Simulation summary

rev-vdW-DF2 predicts that SiCl3N(C(CH3)(NCH(CH3)2))(CH(CH3)2) adsorbed on Ni/Si-terminated NiSi(010) (axes b < a < c) (remark: this method missed its lab check; a lower, chelated state may have been missed) has an E_ads (negative if bound) of -1.31 eV and a formation energy w.r.t. CH₄(g), NH₃(g), SiH₄(g), HCl(g) and H₂(g) of 2.41 eV. DFT (r2SCAN) gives Si on Hf's site near the interface of HfO2/SiO2 on Si(001) (4.5 Å into the amorphous HfO2 from interface 3, the second interface of SiO2 with HfO2, at a site bonded to 7 O, Fermi level at the VBM of Si, against Si and hcp Hf) (remark: one site in one model; includes a wider rearrangement of the stack; not converged with the cell's size; not checked against measurements) a formation energy of the 0 charge state of 3.76 eV. r2SCAN on HSE06 geometries gives Al on Hf's site next to interstitial Cu in monoclinic HfO2 (space group P21/c) (charge +3, spin 1/2, about C1 symmetry, nucleus: Hf with 7 O at 2.02 to 2.21 Å, 2.18 Å from the atom with the most spin) (remark: the isotropic part lacks core polarization) an isotropic hyperfine coupling constant of ¹⁷⁷Hf of -15.9 MHz and a ¹⁷⁷Hf anisotropic hyperfine parameter b (A∥ = a + 2b) of 0.62 MHz. HSE06 on r2SCAN geometries predicts that a Ga atom (bonded to 4 O at 1.82 to 1.87 Å) in amorphous Ga-Zn oxide (Ga:Zn = 1:1) (defect-free, quenched sample 4) (remark: such values missed their lab check; a learned potential made the glass) has a ⁷¹Ga quadrupolar coupling constant C_Q of -14.0 MHz. r2SCAN molecular dynamics gives one impact of a neutral 25 eV H atom on a-Si₃N₄ with F and NH (rearranged structure) (incident along the surface normal, on a trajectory passing 1.77 Å from the H atom 0.7 Å above the top and 1.30 Å from the N atom at the top, substrate at 0 K, depth measured down from the topmost host atom, negative above it) (remark: the total energy wasn't well conserved; one trajectory, not a mean; a learned potential made the glass) a potential energy gained by the system at time 5.7 fs of 15.58 eV, a potential energy gained by the system at time 6.2 fs of 12.86 eV, a potential energy gained by the system at time 18 fs of 1.18 eV, a potential energy gained by the system at time 31 fs of 1.96 eV, a potential energy gained by the system at time 44.4 fs of 2.60 eV and a potential energy gained by the system at time 58.4 fs of 3.16 eV. RPBE on r2SCAN geometries predicts that a single interstitial Be atom in a-Ti₃₇Al₂₇C₃₆ (relaxation started from the biggest holes in the network, averaged over sites) (remark: the same calculation in r2SCAN missed its lab check; a learned potential made the glass; the glass settled further at some sites; some hops end in hardly any well; single hops understate the barrier to diffusion) has an E_m of the easiest single hop of 0.89 eV and an E_sol at the TS of the minimum-barrier hop (vs. bulk Be) of 0.95 eV. rev-vdW-DF2//r2SCAN+rVV10 predicts that SiH₂I₂ adsorbed on Si(111)-(1×1)-Cl with monolayer Cl termination of the top Si atoms (not dissociated, surface concentration 0.87E14 cm-2) (remark: not checked against measurements) has an adsorption energy E_ads (negative = exothermic) of -0.31 eV. DFT (r2SCAN) predicts that an O atom (bonded to 2 In and 1 Ga; 3.21 Å from the defect) at interstitial H (charge -1; as a hydroxyl; nearest metals In at 2.6 Å, Ga at 2.7 Å, In at 2.8 Å, Ga at 2.8 Å and In at 2.8 Å) in amorphous In-Ga-Zn oxide (In:Ga:Zn = 2:2:1) (remark: such values missed their lab check; a learned potential made the glass; metals trap two of the electrons, and in HSE06 such forms are almost never as stable as charge +1; includes a lasting rearrangement of the glass) has a ¹⁷O quadrupole coupling C_Q (eQV_zz/h) of 4.17 MHz and a quadrupole asymmetry parameter η of 0.19. DFT (LDA) gives Be/Zr co-substituted AlN in the layered hexagonal phase, kept flat, with cation-site fractions of 12.5% and 12.5%, respectively (no applied stress, one SQS realization with cell contents Al₃₆Be₆Zr₆N₄₈) (remark: not checked against measurements) an a of 3.295 angstrom and a unit-cell dimension along the c axis of 4.236 angstrom. hybrid DFT (HSE06) gives interstitial O in wurtzite ZnO (space group P63mc) (net spin 1 μB at charge +1 and 0 μB at charge 0) a ΔQ (+1/0) of 2.92 amu^½ Å and a largest atomic displacement between the +1 and 0 charge states of 0.21 angstrom. binary-encounter-Bethe (BEB) theory on G0W0 levels//ωB97X-D3(BJ) predicts that gaseous HfCp(NH2)2 (name: diamido(cyclopentadienyl)hafnium) (remark: not checked against measurements) has a peak electron-impact TICS of 23.9 Å² and an incident electron energy at maximum ionization cross section of 68 eV. harmonic transition-state theory on rev-vdW-DF2 gives splitting of chemisorbed AlFI₂ into adsorbed AlI₂ and a fluorine adatom on Al-terminated Ni₂Al₃(101̄1) (remark: this method missed its lab check on barriers) a 200 °C forward rate constant, log10(k/s⁻¹) of 6.8, a 300 °C forward rate constant, log10(k/s⁻¹) of 7.9, a 400 °C forward rate constant, log10(k/s⁻¹) of 8.6, a log10 of the reverse rate constant in s⁻¹ at 300 °C, per site at unit coverages of 9.9 and a log10 of the reaction probability per incident gas molecule at 300 °C of 0.0. r2SCAN+rVV10 predicts that the band of the Si-O stretch of OH bonded to Si (mixed with the motion of the slab's own bonds; the highest in wavenumber of 3 such; one mode per cell) at the reacting site after the step O-H* + HfCl4 → O-HfCl3* + HCl on α-quartz SiO₂(101̄0) covered with vicinal silanols at a density of 7.6 nm⁻² (cell covering 1.3 square nanometres) (remark: the product may have lower forms) has a mean bond length ⟨r⟩ of the stretching bonds of 1.604 angstrom, a longitudinal interatomic force constant (Cartesian IFC) of the bond of 30.5 eV/Å² and a proportion of the band due to the named motion of 63 %. r2SCAN+rVV10 gives the etch step (*Ge)2Ge(OH)2 + H2O(g) + H2O(g) → (*Ge)Ge(OH)3 + *GeH + H2O(g) (H2O breaking the Ge-Ge back bond, with a second H2O as the proton's relay; once the site has reacted with 1 H2O) on (100) germanium with a 2×1 dimer reconstruction and every dimer atom singly H-terminated (computational cell spanning 1.28 nm² in the surface plane) a r(Ge–O) (newly formed bond, product) of 1.78 angstrom and a r(Ge–H) (newly formed bond, product) of 1.54 angstrom. hybrid DFT (HSE06) gives S_N-V_B in cubic BN (space group F4̄3m) (charge -1, spin 1/2, about C3v symmetry, nucleus: B with 4 N at 1.55 to 1.57 Å, 6.09 Å from the atom with the most spin, mean of 3 alike) a ¹¹B nuclear quadrupole coupling eQV_zz/h of -0.22 MHz, a η of 0.34, a net unpaired spin inside the atomic Voronoi polyhedron of 0.002 electrons and a l = 1 component of the spin population in the atom's PAW sphere of 0.001 electrons. optB88-vdW//rev-vdW-DF2 gives HI* dissociation into H* and I* on CO-covered Mo(110) (CO coverage 12.5 nm⁻²) (1.12 nm² of surface per periodic cell) (remark: the same calculation in rev-vdW-DF2 missed its lab check on clean surfaces' barriers; the saddle is mainly another motion than the bond's breaking) a barrier height from the adsorbed reactant to the transition state of 0.92 eV, a reverse activation energy relative to the separately adsorbed products of 1.75 eV and an E_TS relative to the gas-phase reactant of 0.71 eV. HISS gives the Nᵢ defect in ordered Hf₀.₅Zr₀.₅O₂ (space group Pc) (spin magnetic moments of 1 and 0 μB in charge states +2 and +1, respectively, metastable in charge state +1) (remark: such values missed their lab check) a relaxation energy in charge state +2, from the equilibrium geometry of charge state +1 of 1.65 eV, a Huang-Rhys parameter for charge state +2, from the relaxed geometry of charge state +1 of 42, an effective phonon frequency ħΩ for charge state +2 in the +2/+1 configuration coordinate diagram of 35 meV, a relaxation energy in charge state +1, from the equilibrium geometry of charge state +2 of 1.94 eV, a Huang-Rhys parameter for charge state +1, from the relaxed geometry of charge state +2 of 37 and an effective phonon frequency ħΩ for charge state +1 in the +2/+1 configuration coordinate diagram of 49 meV. ωB97M-V//ωB97X-D3(BJ) gives the gas-phase dissociative electron attachment e⁻ + Nb(O)Et3 → Nb(O)Et2 + C2H5⁻ (remark: not checked against measurements) an E_th (thermochemical, 0 K) of 2.88 eV. hybrid DFT (HSE06) gives an N vacancy with added H and F near the interface of Si3N4 on the polar faces of GaN (1.4 Å into the GaN from interface 1, the Ga face, (0001), of GaN against Si3N4) (remark: one site in one model) a net spin moment, q = +2 of 1 μB and a Hirshfeld spin population of the most spin-polarized atom, Ga, charge state +2 of 0.39 μB. DFT (r2SCAN) predicts that O trapped at a vacancy of N in Ta5N6 (space group P63/mcm) (O next to 5 Ta and 1 N, including the vacancy's formation, O taken from O2 gas, removed N referred to the pure element) (remark: not checked against measurements; the real crystal is probably full of vacancies, unlike this ideal one) has a solution energy without ZPE correction of -1.27 eV and a dissolution energy including zero-point vibrational energy of -1.24 eV. DFT (r2SCAN) gives CdSe (space group F-43m) (in tension along [100], other stresses relaxed) a stored elastic energy at 15% elongation of 61.6 meV atom⁻¹, a stored elastic energy at 17.5% elongation of 86.1 meV atom⁻¹, a stored elastic energy at 20% elongation of 115.2 meV atom⁻¹, a stored elastic energy at 22.5% elongation of 149.0 meV atom⁻¹ and a stored elastic energy at 25% elongation of 187.3 meV atom⁻¹. PW6B95-D3(BJ)//ωB97X-D3(BJ) predicts that the gas-phase ligand-exchange reaction IrCl₃ + SiH₂Cl₂ → IrHCl₂ + SiHCl₃ (remark: not checked against measurements; strong spin-orbit coupling is left out) has a TS enthalpy at 298 K vs. separated reactants (triplet path, step 2 of 2) of -75.8 kJ/mol. optB88-vdW//rev-vdW-DF2 predicts that the reaction Ru(PhEt)(chd)* + O* → Ru(cyclo[CH2CHCHCHCHCH])(PhEt)* + OH* on Ru(10-11) (PhEt: ethylbenzene, chd: 1,3-cyclohexadiene) (remark: this method puts whole depositions too far uphill; an adsorbed state has a lower form, perhaps behind a barrier; an adsorbate's ring lies on the surface, and has nearly left its metal) has a surface reaction energy ΔE, each adsorbate in its own cell of -2.71 eV. DFT (r2SCAN) predicts that As on Si's site next to interstitial N in 4H-SiC (space group P63mc) (in its lowest form at each charge) (remark: its two charges lie on unlike sites or axes; not checked against measurements) has a (+/0) defect level above the top of the valence band of 1.26 eV, a pressure coefficient of ε(+1/0) − E_V of -8 meV/GPa and a shift per unit pressure of the (+1/0) trap depth measured from the conduction band edge, E_C − E_T of 10 meV/GPa. r2SCAN+rVV10 gives layered hexagonal (held flat) BeO with Mg on 25% of the cation sites (stress-free, one quasi-random Be36Mg12O48 cell) (remark: not checked against measurements) a relative energy with respect to the wurtzite phase of 238.3 meV per formula unit. ωB97M-V/SMD//B3LYP-D4 gives intermediate 1 in the scission of the Sc-N bond of ScN (cluster model ScF₂(H₂O)-NHSc(OH)₂(H₂O)) by the HF₂⁻ anion in an aqueous medium (3 further explicit waters, etchant at 1 mol/L, a path on which the metal first binds the new group; at this point: with the bond whole and a new group other than water on the metal) a Sc–N(leaving group) Wiberg bond index of 0.36, an intrinsic atomic orbital (IAO) charge on the Sc center of 1.41 e and an IAO charge on the leaving N of -1.02 e. DFT (r2SCAN) gives a Ga atom (bonded to 4 O at 1.80 to 1.86 Å) in amorphous In-Ga-Zn oxide (In:Ga:Zn = 2:1:2) (defect-free, quenched sample 6) (remark: such values missed their lab check; a learned potential made the glass) a ⁷¹Ga quadrupolar coupling constant C_Q of -16.0 MHz and a quadrupole asymmetry parameter η of 0.82. DFT-PBEsol predicts that diffusion of the interstitial N along the coincidence interface of Al3Sc(111) with O-terminated α-quartz SiO2(0001) (coincidence-site match of 3:4 surface cells, θ = 30°, SiO₂ strain 1.7%, 1.7%) (remark: the same calculation in r2SCAN missed its lab check; an idealized interface; a lower structure may exist) has a point-defect segregation energy from bulk Al₃Sc (negative if exothermic) of -1.57 eV. r2SCAN+rVV10 predicts that a surface N atom (bonded to 3 Al, and to Cl of the adsorbate; level with the adsorbate-free surface's top heavy atom) beside reacted Cl2 (split into Cl (on Al) and Cl (on N)) on bare AlN(10-10) (coverage 1.08 per nm²) (remark: other products may be lower) has a shortest N-Al bond distance of 1.92 angstrom, a longest N–Al bond length of 1.97 angstrom and a length of the N-Cl bond to the adsorbed species of 1.78 angstrom. RPBE on rescaled rev-vdW-DF2 geometries gives sub-surface interstitial S below Co(0001) in its ferromagnetic state (2.1 S atoms/nm², lowest-energy site 2.15–4.3 Å below the surface) (remark: the same calculation in rev-vdW-DF2 missed its lab check on pure metals; metastable, as a structure with a displaced host atom lies lower) a reaction energy for H₂S(g) → S(absorbed) + H₂(g) (negative if exothermic) of 2.75 eV and an E − E(S on surface) of 4.30 eV. LC-ωPBE-D3(BJ)/SMD//B3LYP-D4 gives hydrolytic Si–N scission mediated by aqueous H₃PO₄ in a Si(NH₂)₃-NH₂ cluster representing silicon nitride (1 M etchant, 3 more waters treated explicitly, associative channel) (remark: this method missed its lab check) a first transition-state free energy referenced to the reactants at infinite separation (silicon–oxygen bond formation, 25 °C) of -3.3 kJ/mol, a ΔG(INT1, adduct) at 25 °C relative to separated reactants of -23.1 kJ/mol, a relative Gibbs energy of the adduct INT2 (25 °C, separated reactants as zero) of -78.0 kJ/mol and a ΔG(TS3, H transfer) vs. separated reactants at 25 °C of -74.0 kJ/mol. hybrid DFT (HSE06) predicts that Mg on Ga's site next to a vacancy of P in zinc-blende GaP (space group F-43m) (charge -3, spin 1/2, about Cs symmetry, nucleus: P with 4 Ga at 2.33 to 2.43 Å, 2.43 Å from the atom with the most spin, mean of 2 alike) (remark: the isotropic part lacks core polarization) has an isotropic hfcc a(³¹P) of 64.2 MHz and an axial hyperfine parameter b of phosphorus-31 (with A∥ = a + 2b) of 7.39 MHz.